Calculated properties

formula  system  method  remark  WF of the uncoated surface [eV]
pristine (110) facet of Cu  ordered monolayer of the amine C8H19N (R-NH2 → RNH2*, R = octyl), 2-molecule cell, 4.46 molecules/nm²  rev-vdW-DF2  not checked against measurements  4.72
pristine (0001) facet of Co  ordered monolayer of the phosphonic acid C10H6F17O3P (R-PO(OH)2 → RPO3H* + ½ H2, R = 1H,1H,2H,2H-perfluorodecyl), 2-molecule cell, 3.81 molecules/nm²  rev-vdW-DF2  not checked against measurements  5.23
pristine (111) facet of Al  ordered monolayer of the alcohol C12H26O (R-OH → RO* + ½ H2, R = dodecyl), 2-molecule cell, 4.15 molecules/nm²  rev-vdW-DF2  not checked against measurements  4.23
pristine (110) facet of Ta  ordered monolayer of the carboxylic acid C7H6O2 (R-COOH → RCOO* + ½ H2, R = phenyl), 2-molecule cell, 5.21 molecules/nm²  BEEF-vdW on rev-vdW-DF2 geometries  not checked against measurements  5.01
pristine (111) facet of Ir  ordered monolayer of the phosphonic acid C10H6F17O3P (R-PO(OH)2 → RPO3H* + ½ H2, R = 1H,1H,2H,2H-perfluorodecyl), 2-molecule cell, 3.14 molecules/nm²  optB88-vdW on rev-vdW-DF2 geometries  not checked against measurements; noisy by about 0.05 eV  5.78
bare β-Mo2N(001)  ordered monolayer of the carboxylic acid C19H38O2 (R-COOH → RCOO* + ½ H2, R = octadecyl), 3.69 molecules per nm², 2 per cell  r2SCAN+rVV10 on rev-vdW-DF2 geometries  not checked against measurements; r2SCAN+rVV10's magnetism here may be an artefact  3.80